r2SCAN predicts that the Ca2Pd2Ge(110) surface (Fdd2) has a surface energy of 1.1 J/m².
r2SCAN gives the (100) surface of Hf4N (Pm-3m) a surface energy of 1.8 J/m².
r2SCAN gives the (211) surface of ScAu (Pm-3m) a surface energy of 1.3 J/m².
r2SCAN gives the L12 TiCo3(100) surface a surface energy of 2.5 J/m².
r2SCAN predicts that the MgAg5(100) surface (Cmmm) has a surface energy of 1.0 J/m².
r2SCAN predicts that the (010) surface of La2MgTiO6 (P21/c) has a surface energy of 1.3 J/m².
r2SCAN predicts that the (210) surface of Ca6ZrS8 (Fm-3m) has a surface energy of 0.8 J/m².
r2SCAN gives the Fe2CoCu(112) surface (I4/mmm) a surface energy of 2.3 J/m².
r2SCAN predicts that the Fe5Ge2(111) surface (C2/m) has a surface energy of 1.5 J/m².
r2SCAN predicts that the (116) surface of YPd5Al2 (I4/mmm) has a surface energy of 1.6 J/m².
r2SCAN+rVV10 predicts that the Mg2HgTe3(101) surface (Cc) has a surface energy of 0.4 J/m².
r2SCAN gives the orthorhombic YF3(111) surface a surface energy of 0.8 J/m².
r2SCAN predicts that the Heusler Ni2NbGa(111) surface (Fm-3m) (non-spin-polarized) has a surface energy of 2.0 J/m².
r2SCAN gives the (113) surface of ScCoGa5 (P4/mmm) (no spin) a surface energy of 1.3 J/m².
r2SCAN gives the CaHgSn(10-13) surface (P63mc) a surface energy of 0.7 J/m².
r2SCAN predicts that the (001) surface of Sr3TiNb4O15 (Pc) has a surface energy of 1.1 J/m².